- GaAlNAs [P3m1], (11-20) surface, 7.2 Å film: PBE+D3(BJ) calculated Eg^dir 0.506 eV